First-principles data

According to transition-state theory on r2SCAN+rVV10, the etch step (*Si)SiF3 + HCl(g) → *SiH + SiClF3(g) (HCl breaking the last Si-Si back bond; once the site has reacted with 2 F2) on Si(100)-(2×1), with one F on each dimer atom (1.18 nm² cell) (remark: this method missed its lab check on barriers) has a log10(r/s⁻¹) for barrier crossing per vacant site from the gas at 1 Torr and 25 °C of -22.3, a log10(r/s⁻¹) for barrier crossing per vacant site from the gas at 1 Torr and 250 °C of -11.6, a log10(r/s⁻¹) for barrier crossing per vacant site from the gas at 1 Torr and 600 °C of -5.7 and a log10 of the elementary-step rate constant in s⁻¹ from the adsorbed state at T = 25 °C of -15.7.